DFT results

Task: estimate the r2SCAN+rVV10 result for wurtzite GaN doped with 16.7% Y on the cation sites ((0001) film, in-plane biaxial strain +2%, a single quasi-random Ga40Y8N48 configuration, best (lowest) unconstrained path found for reversing P in 48 f.u.) (remark: not checked against measurements).
Answer: ΔE_sw (switching barrier) 80.9 meV per formula unit

Task: estimate the DFT (PBEsol) result for polar orthorhombic (Pca21) HfO2 with Y on 12.5% of the cation sites and Ta on 12.5% of the cation sites (stress-free, one quasi-random Hf24Y4Ta4O64 cell, uniform polarization reversal through the tetragonal structure) (remark: not checked against measurements).
Answer: ΔE_sw (switching barrier) 55.6 meV per formula unit, end-point energy difference of the switching path (final minus initial) at fixed dopant arrangement -2.1 meV per formula unit and spontaneous polarisation along c, taken as half the switched charge 53.5 μC/cm²

Q: What does HSE06 on r2SCAN+rVV10 geometries give for ZrO2 (polar orthorhombic, Pca2_1) with Sc on 6.25% of cation sites and O-site vacancies of which 1.56% of O sites are compensating and 1.56% uncompensated (stress-free, single Zr30Sc2O62 special quasirandom structure, collective polarization reversal through the nonpolar tetragonal intermediate) (remark: not checked against measurements)?
A: The ΔE_sw (switching barrier) is 36.1 meV per formula unit.

Q: What does DFT (PBEsol) give for wurtzite AlN doped with 16.7% Ga on the cation sites (zero stress, one Al40Ga8N48 SQS supercell, coherent switching path through the planar layered-hexagonal structure) (remark: not checked against measurements)?
A: The ΔE_sw (switching barrier) is 256.5 meV per formula unit and the end-point energy difference of the switching path (final minus initial) at fixed dopant arrangement is 0.0 meV per formula unit.

Q: What does DFT (PBEsol) give for polar Pca2₁ orthorhombic ZrO2 ((001) film, -3% biaxial strain, lowest-barrier unconstrained switching path found, 32 f.u.) (remark: not checked against measurements; the path passes a structure below both polar states)?
A: The ΔE_sw (switching barrier) is 27.2 meV per formula unit.

Task: estimate the HSE06 on r2SCAN+rVV10 geometries result for silicon-doped ZrO2 in the polar Pca2_1 phase, Si on 6.25% of cation sites (uniform switching through the tetragonal structure, (111) film, ε_biax = +1%, one quasirandom Zr30Si2O64 cell) (remark: not checked against measurements; the polar phase is strongly distorted).
Answer: ΔE_sw (switching barrier) 32.9 meV per formula unit

Task: estimate the DFT-LDA result for titanium-doped HfO2 in the polar Pca2_1 phase, Ti on 6.25% of cation sites ((111) film with ε_xx = ε_yy = -3% in the film plane, one Hf30Ti2O64 SQS supercell, homogeneous reversal via space group Pbcm, O atoms traversing the cation planes) (remark: not checked against measurements).
Answer: ΔE_sw (switching barrier) 114.7 meV per formula unit, end-point energy difference of the switching path (final minus initial) at fixed dopant arrangement -4.5 meV per formula unit and spontaneous polarisation along c, taken as half the switched charge 64.9 μC/cm²

Task: estimate the r2SCAN+rVV10 result for HfO2:Mg (Pca2₁, 3.12% cation-site substitution, 1.56% of O sites vacant for charge balance) ((111) film, in-plane biaxial strain -2%, a single quasi-random Hf31MgO63 configuration, best (lowest) unconstrained path found for reversing P in 32 f.u.) (remark: not checked against measurements).
Answer: ΔE_sw (switching barrier) 29.3 meV per formula unit

Q: What does r2SCAN meta-GGA give for the polar Pca2₁ phase of HfO2 with 6.25 cat.% La and 3.12 cat.% W (at zero stress, one Hf29La2WO64 SQS realization, spatially uniform switching, roles of polar and spacer layers exchanged) (remark: not checked against measurements; another path to the same state is lower)?
A: The ΔE_sw (switching barrier) is 48.7 meV per formula unit.

Task: estimate the DFT (PBEsol) result for polar orthorhombic (Pca21) HfO2 with Ba on 3.12% of the cation sites and compensating vacancies on 1.56% of the O sites ((001) film at +2% biaxial strain, one quasi-random Hf31BaO63 cell, uniform polarization reversal through the tetragonal structure) (remark: not checked against measurements; the tetragonal structure is no minimum here, so the path may pass by others).
Answer: ΔE_sw (switching barrier) 60.6 meV per formula unit, end-point energy difference of the switching path (final minus initial) at fixed dopant arrangement 36.1 meV per formula unit and spontaneous polarisation along c, taken as half the switched charge 41.9 μC/cm²

Task: estimate the DFT (PBEsol) result for Hf0.5Zr0.5O2:Ga (Pca2₁, 6.25% cation-site substitution, 1.56% of O sites vacant for charge balance) ((111) film, in-plane biaxial strain +1%, a single quasi-random Hf15Zr15Ga2O63 configuration, best (lowest) unconstrained path found for reversing P in 32 f.u.) (remark: not checked against measurements).
Answer: ΔE_sw (switching barrier) 30.1 meV per formula unit

Task: estimate the HSE06 on r2SCAN+rVV10 geometries result for Hf0.5Zr0.5O2:Sc (Pca2₁, 6.25% cation-site substitution, 1.56% of O sites vacant for charge balance) ((111) film with ε_xx = ε_yy = +3% in the film plane, one Hf15Zr15Sc2O63 SQS supercell, homogeneous reversal via space group Pbcm, O atoms traversing the cation planes) (remark: not checked against measurements).
Answer: ΔE_sw (switching barrier) 194.4 meV per formula unit

Task: estimate the DFT-LDA result for silicon-doped HfO2 in the polar Pca2_1 phase, Si on 6.25% of cation sites (uniform switching with polar-spacer interchange, (111) film, ε_biax = +1%, one quasirandom Hf30Si2O64 cell) (remark: not checked against measurements).
Answer: ΔE_sw (switching barrier) 60.9 meV per formula unit, end-point energy difference of the switching path (final minus initial) at fixed dopant arrangement 0.0 meV per formula unit and spontaneous polarisation along c, taken as half the switched charge 42.4 μC/cm²

Q: What does DFT-LDA give for polar orthorhombic (Pca21) ZrO2 with Ge on 6.25% of the cation sites and uncompensated vacancies on 1.56% of the O sites (stress-free, one quasi-random Zr30Ge2O63 cell, uniform polarization reversal with oxygen crossing the cation planes, through Pbcm) (remark: not checked against measurements)?
A: The ΔE_sw (switching barrier) is 127.4 meV per formula unit, the end-point energy difference of the switching path (final minus initial) at fixed dopant arrangement is 4.1 meV per formula unit and the spontaneous polarisation along c, taken as half the switched charge is 71.3 μC/cm².

Q: What does r2SCAN+rVV10 give for HfO2:Gd (Pca2₁, 12.5% cation-site substitution, 3.12% of O sites vacant for charge balance) (stress-free, one Hf28Gd4O62 SQS, homogeneous ferroelectric reversal, oxygen shifting across the cation planes via the Pbcm phase) (remark: not checked against measurements)?
A: The ΔE_sw (switching barrier) is 178.4 meV per formula unit, the end-point energy difference of the switching path (final minus initial) at fixed dopant arrangement is 26.2 meV per formula unit and the spontaneous polarisation along c, taken as half the switched charge is 69.3 μC/cm².

Q: What does r2SCAN meta-GGA give for polar orthorhombic (Pca21) Hf0.5Zr0.5O2 with Gd on 12.5% of the cation sites and compensating vacancies on 3.12% of the O sites (stress-free, one quasi-random Hf14Zr14Gd4O62 cell, lowest unconstrained path found for polarization reversal in 32 formula units) (remark: not checked against measurements)?
A: The ΔE_sw (switching barrier) is 65.4 meV per formula unit.

Task: estimate the HSE06 on r2SCAN+rVV10 geometries result for wurtzite GaN with Er on 25% of the cation sites (stress-free, one quasi-random Ga36Er12N48 cell, lowest unconstrained path found for polarization reversal in 48 formula units) (remark: not checked against measurements).
Answer: ΔE_sw (switching barrier) 88.1 meV per formula unit

Q: What does DFT (PBEsol) give for wurtzite GaN doped with 16.7% Gd on the cation sites (zero stress, one Ga40Gd8N48 SQS supercell, coherent switching path through the planar layered-hexagonal structure) (remark: not checked against measurements)?
A: The ΔE_sw (switching barrier) is 347.2 meV per formula unit and the end-point energy difference of the switching path (final minus initial) at fixed dopant arrangement is 3.6 meV per formula unit.

Q: What does HSE06 on r2SCAN+rVV10 geometries give for polar orthorhombic (Pca21) Hf0.5Zr0.5O2 with Nb on 12.5% of the cation sites and compensating vacancies on 3.12% of the cation sites (stress-free, one quasi-random Zr14Hf13Nb4O64 cell, uniform polarization reversal with oxygen crossing the cation planes, through Pbcm) (remark: not checked against measurements)?
A: The ΔE_sw (switching barrier) is 174.8 meV per formula unit.

Q: What does r2SCAN+rVV10 give for ZrO2:In (Pca2₁, 6.25% cation-site substitution, 1.56% of O sites vacant for charge balance) (zero external stress, single Zr30In2O63 SQS cell, lowest-lying free (unconstrained) switching path found, 32-f.u. cell) (remark: not checked against measurements)?
A: The ΔE_sw (switching barrier) is 28.9 meV per formula unit.

Q: What does HSE06 on r2SCAN+rVV10 geometries give for Hf0.5Zr0.5O2:Pb (Pca2₁, 3.12% cation-site substitution, 1.56% of O sites vacant for charge balance) (at zero stress, one Zr16Hf15PbO63 SQS realization, spatially uniform switching, roles of polar and spacer layers exchanged) (remark: not checked against measurements; may be too low, as this method's own top may lie elsewhere; another path to the same state is lower)?
A: The ΔE_sw (switching barrier) is 56.4 meV per formula unit.

Task: estimate the r2SCAN meta-GGA result for GaN (wurtzite), Sr content 25% and Sn content 25% of cation sites (zero external stress, single Ga24Sr12Sn12N48 SQS cell, lowest-lying free (unconstrained) switching path found, 48-f.u. cell) (remark: not checked against measurements; a structure has almost no gap, so the k-mesh may be too coarse).
Answer: ΔE_sw (switching barrier) 37.3 meV per formula unit

Q: What does r2SCAN meta-GGA give for wurtzite GaN doped with 8.33% Lu on the cation sites (zero stress, one Ga44Lu4N48 SQS supercell, coherent switching path through the planar layered-hexagonal structure) (remark: not checked against measurements)?
A: The ΔE_sw (switching barrier) is 422.9 meV per formula unit, the end-point energy difference of the switching path (final minus initial) at fixed dopant arrangement is 0.1 meV per formula unit and the spontaneous polarisation along c, taken as half the switched charge is 128.2 μC/cm².

Q: What does DFT (PBEsol) give for Hf0.5Zr0.5O2:Mg (Pca2₁, 3.12% cation-site substitution, 1.56% of O sites vacant for charge balance) (uniform switching with polar-spacer interchange, (111) film, ε_biax = -1%, one quasirandom Zr16Hf15MgO63 cell) (remark: not checked against measurements)?
A: The ΔE_sw (switching barrier) is 53.8 meV per formula unit, the end-point energy difference of the switching path (final minus initial) at fixed dopant arrangement is 22.2 meV per formula unit and the spontaneous polarisation along c, taken as half the switched charge is 52.2 μC/cm².

Q: What does r2SCAN+rVV10 give for wurtzite GaN:Ge with 12.5% cation-site substitution and 4.17% of cation sites vacant for charge compensation (zero external stress, single Ga40Ge6N48 SQS cell, lowest-lying free (unconstrained) switching path found, 48-f.u. cell) (remark: not checked against measurements)?
A: The ΔE_sw (switching barrier) is 107.9 meV per formula unit.

Q: What does DFT-LDA give for ZrO2:Sc (Pca2₁, 6.25% cation-site substitution, 1.56% of O sites vacant for charge balance) ((001) film with ε_xx = ε_yy = +3% in the film plane, one Zr30Sc2O63 SQS supercell, homogeneous reversal via space group Pbcm, O atoms traversing the cation planes) (remark: not checked against measurements)?
A: The ΔE_sw (switching barrier) is 127.8 meV per formula unit, the end-point energy difference of the switching path (final minus initial) at fixed dopant arrangement is 1.9 meV per formula unit and the spontaneous polarisation along c, taken as half the switched charge is 68.6 μC/cm².

Q: What does HSE06 on r2SCAN+rVV10 geometries give for GaN (wurtzite), Zn content 25% and Si content 25% of cation sites (zero stress, one Ga24Zn12Si12N48 SQS supercell, coherent switching path through the planar layered-hexagonal structure) (remark: not checked against measurements)?
A: The ΔE_sw (switching barrier) is 496.1 meV per formula unit.

Q: What does HSE06 on r2SCAN+rVV10 geometries give for titanium-doped ZrO2 in the polar Pca2_1 phase, Ti on 6.25% of cation sites (uniform switching through the tetragonal structure, (111) film, ε_biax = -1%, one quasirandom Zr30Ti2O64 cell) (remark: not checked against measurements)?
A: The ΔE_sw (switching barrier) is 29.0 meV per formula unit.

Q: What does r2SCAN+rVV10 give for wurtzite Al0.67Sc0.33N with Ga on 8.33% of the cation sites ((0001) film at -2% biaxial strain, one quasi-random Al28Sc16Ga4N48 cell, uniform polarization reversal through the layered hexagonal structure) (remark: not checked against measurements)?
A: The ΔE_sw (switching barrier) is 392.4 meV per formula unit and the end-point energy difference of the switching path (final minus initial) at fixed dopant arrangement is 1.5 meV per formula unit.

Q: What does r2SCAN+rVV10 give for Hf0.5Zr0.5O2:Al (Pca2₁, 6.25% cation-site substitution, 1.56% of O sites vacant for charge balance) (uniform switching with polar-spacer interchange, (111) film, ε_biax = -1%, one quasirandom Hf15Zr15Al2O63 cell) (remark: not checked against measurements)?
A: The ΔE_sw (switching barrier) is 33.0 meV per formula unit, the end-point energy difference of the switching path (final minus initial) at fixed dopant arrangement is 18.0 meV per formula unit, the spontaneous polarisation along c, taken as half the switched charge is 42.0 μC/cm² and the out-of-plane P_s is 24.8 μC/cm².

Q: What does r2SCAN+rVV10 give for Hf0.5Zr0.5O2:Sc (Pca2₁, 12.5% cation-site substitution, 3.12% of O sites vacant for charge balance) (stress-free, one Hf14Zr14Sc4O62 SQS, homogeneous ferroelectric reversal, oxygen shifting across the cation planes via the Pbcm phase) (remark: not checked against measurements)?
A: The ΔE_sw (switching barrier) is 178.8 meV per formula unit, the end-point energy difference of the switching path (final minus initial) at fixed dopant arrangement is 15.2 meV per formula unit and the spontaneous polarisation along c, taken as half the switched charge is 73.2 μC/cm².

Task: estimate the r2SCAN+rVV10 result for Pca2₁ HfO2 with Zr on 75% of cation sites, the dopants filling neighbouring cation planes one after another along a (stress-free Zr24Hf8O64 supercell, uniform ferroelectric switching through the tetragonal phase) (remark: not checked against measurements).
Answer: ΔE_sw (switching barrier) 51.5 meV per formula unit, end-point energy difference of the switching path (final minus initial) at fixed dopant arrangement 0.0 meV per formula unit and spontaneous polarisation along c, taken as half the switched charge 53.8 μC/cm²